First-principles data

La5Ag3 in P4/mmm, (1 1 0) facet by r2SCAN => E_vac − E_F 2.87 eV
LiPtAl2 in Fm-3m, (221) surface by PBEsol => E_vac − E_F 3.82 eV
CrSi2-type niobium digermanide, (11-21) facet by r2SCAN => E_vac − E_F 4.32 eV
TaCu3 in Fm-3m, (2 1 1) facet by r2SCAN => E_vac − E_F 4.46 eV